Simulation summary

When Cs$_{2}$RbKI$_{4}$ [P2/m, monoclinic] is calculated with r2SCAN+rVV10, the principal EFG component V$_{zz}$ at the Rb site is 0.95 ×10²¹ V/m², the EFG asymmetry parameter η at the Rb site is 0.38, the modulus of the rubidium nuclear quadrupole coupling e²Qq/h is 3.06 MHz, the position of the highest-frequency peak in the rubidium NQR spectrum is 1.57 MHz, the principal EFG component V$_{zz}$ at the K site is 0.28 ×10²¹ V/m² and the EFG asymmetry parameter η at the K site is 0.31. When LaScIr$_{4}$ [F$\bar{4}$3m, cubic] is calculated with r²SCAN, the principal EFG component V$_{zz}$ at the La site is 0.00 ×10²¹ V/m² and the principal EFG component V$_{zz}$ at the Sc site is 0.00 ×10²¹ V/m². We ran r²SCAN on Y$_{2}$RuPt$_{3}$Ga$_{4}$ [P$\bar{4}$m2, tetragonal] and found that its principal EFG component V$_{zz}$ at the Y site is 1.43 ×10²¹ V/m², its EFG asymmetry parameter η at the Y site is 0.76, its principal EFG component V$_{zz}$ at the Ru site is 6.62 ×10²¹ V/m², its EFG asymmetry parameter η at the Ru site is 0.00, its modulus of the ruthenium nuclear quadrupole coupling e²Qq/h is 73.6 MHz and its position of the highest-frequency peak in the ruthenium NQR spectrum is 22.1 MHz. When Y$_{2}$CoIrAl$_{4}$ [Amm2, orthorhombic] is calculated with r²SCAN, the principal EFG component V$_{zz}$ at the Co site is -1.71 ×10²¹ V/m², the EFG asymmetry parameter η at the Co site is 0.97, the modulus of the cobalt nuclear quadrupole coupling e²Qq/h is 17.4 MHz and the position of the highest-frequency peak in the cobalt NQR spectrum is 3.35 MHz. We ran r²SCAN on GdYO$_{2}$S [P3m1, trigonal] and found that its principal EFG component V$_{zz}$ at the S site is 1.58 ×10²¹ V/m², its EFG asymmetry parameter η at the S site is 0.00, its modulus of the sulfur nuclear quadrupole coupling e²Qq/h is 2.66 MHz and its position of the highest-frequency peak in the sulfur NQR spectrum is 1.33 MHz. We ran r²SCAN on 1:2 ordered perovskite Ba$_{3}$CaTa$_{2}$O$_{9}$ and found that its principal EFG component V$_{zz}$ at the Ca site is -1.28 ×10²¹ V/m², its EFG asymmetry parameter η at the Ca site is 0.00, its modulus of the calcium nuclear quadrupole coupling e²Qq/h is 1.27 MHz, its position of the highest-frequency peak in the calcium NQR spectrum is 0.272 MHz, its principal EFG component V$_{zz}$ at the Ta site is 4.75 ×10²¹ V/m² and its EFG asymmetry parameter η at the Ta site is 0.00. When Na$_{2}$HfCl$_{6}$ [R$\bar{3}$, rhombohedral] is calculated with r2SCAN+rVV10, the principal EFG component V$_{zz}$ at the Na site is 0.23 ×10²¹ V/m², the EFG asymmetry parameter η at the Na site is 0.00, the modulus of the sodium nuclear quadrupole coupling e²Qq/h is 0.567 MHz, the position of the highest-frequency peak in the sodium NQR spectrum is 0.284 MHz, the principal EFG component V$_{zz}$ at the Hf site is 1.92 ×10²¹ V/m² and the EFG asymmetry parameter η at the Hf site is 0.00. When Y$_{6}$Mg$_{5}$Ag [Cmmm, orthorhombic] is calculated with r²SCAN, the principal EFG component V$_{zz}$ at the Ag site is 1.57 ×10²¹ V/m² and the EFG asymmetry parameter η at the Ag site is 0.80. When tetragonal copper manganese gallium telluride (Cu₂MnGaTe₄) [I-42m, no. 121] is calculated with r2SCAN+rVV10, the principal EFG component V$_{zz}$ at the Te site is 22.2 ×10²¹ V/m² and the EFG asymmetry parameter η at the Te site is 0.06. We ran r²SCAN on La$_{2}$In$_{3}$Sn$_{3}$ [Pmmm, orthorhombic] and found that its principal EFG component V$_{zz}$ at the La site is 0.90 ×10²¹ V/m², its EFG asymmetry parameter η at the La site is 0.52, its modulus of the lanthanum nuclear quadrupole coupling e²Qq/h is 4.50 MHz and its position of the highest-frequency peak in the lanthanum NQR spectrum is 0.937 MHz. We ran r2SCAN+rVV10 on C$_{15}$H$_{19}$BBr$_{2}$Fe [P$\bar{1}$, triclinic] and found that its principal EFG component V$_{zz}$ at the Fe site is 10.1 ×10²¹ V/m², its EFG asymmetry parameter η at the Fe site is 0.50, its principal EFG component V$_{zz}$ at the B site is -2.61 ×10²¹ V/m², its EFG asymmetry parameter η at the B site is 0.80, its modulus of the boron nuclear quadrupole coupling e²Qq/h is 2.56 MHz and its position of the highest-frequency peak in the boron NQR spectrum is 1.41 MHz. When YbRhGe [Pnma, orthorhombic] is calculated with r²SCAN, the principal EFG component V$_{zz}$ at the Rh site is 3.28 ×10²¹ V/m², the EFG asymmetry parameter η at the Rh site is 0.90, the principal EFG component V$_{zz}$ at the Ge site is 4.56 ×10²¹ V/m², the EFG asymmetry parameter η at the Ge site is 0.04, the modulus of the germanium nuclear quadrupole coupling e²Qq/h is 21.6 MHz and the position of the highest-frequency peak in the germanium NQR spectrum is 3.60 MHz. We ran r²SCAN on Remeika phase Tb$_{3}$Co$_{4}$Sn$_{13}$ and found that its principal EFG component V$_{zz}$ at the Co site is 0.75 ×10²¹ V/m², its EFG asymmetry parameter η at the Co site is 0.00, its modulus of the cobalt nuclear quadrupole coupling e²Qq/h is 7.60 MHz and its position of the highest-frequency peak in the cobalt NQR spectrum is 1.63 MHz. We ran r²SCAN on Sr2Ag3Al [Cm] and found that its principal EFG component V$_{zz}$ at the Al site is 1.21 ×10²¹ V/m², its EFG asymmetry parameter η at the Al site is 0.64, its modulus of the aluminum nuclear quadrupole coupling e²Qq/h is 4.29 MHz and its position of the highest-frequency peak in the aluminum NQR spectrum is 1.20 MHz. We ran r2SCAN+U+rVV10 on Na$_{4}$FeI$_{6}$F [F$\bar{4}$3m, cubic] and found that its principal EFG component V$_{zz}$ at the I site is 40.9 ×10²¹ V/m², its EFG asymmetry parameter η at the I site is 0.54, its modulus of the iodine nuclear quadrupole coupling e²Qq/h is 680 MHz, its position of the highest-frequency peak in the iodine NQR spectrum is 194 MHz and its principal EFG component V$_{zz}$ at the F site is 0.00 ×10²¹ V/m². We ran r²SCAN on Sc$_{3}$Ni$_{2}$In$_{3}$ [P$\bar{6}$2m, hexagonal] and found that its principal EFG component V$_{zz}$ at the Sc site is 2.70 ×10²¹ V/m², its EFG asymmetry parameter η at the Sc site is 0.22, its modulus of the scandium nuclear quadrupole coupling e²Qq/h is 14.4 MHz, its position of the highest-frequency peak in the scandium NQR spectrum is 3.06 MHz, its principal EFG component V$_{zz}$ at the Ni site is 4.50 ×10²¹ V/m² and its EFG asymmetry parameter η at the Ni site is 0.00.